Computed values

monoclinic ordered Ga0.125Al0.875P (space group Pm), -2% uniaxial deformation along [010] by DFT (PBEsol) => m_h* (harmonic average over directions) 0.414 m_e, E(ε) − E(0) 3.288 meV per atom, uniaxial stress (+ tensile, − compressive) -2.596 GPa
CdSnO3 (space group Pnma) by mBJ => m_h* (harmonic average over directions) 2.229 m_e
rhombohedral CaAl2SnO6 (space group R32), 15 GPa by DFT (PBEsol) (remark: doubtful) => m_h* (harmonic average over directions) 1.882 m_e
double perovskite LiSr2ReO6 (space group Fm-3m), +1% uniaxial deformation along [111] by DFT (PBEsol) (remark: doubtful) => m_h* (harmonic average over directions) 1.597 m_e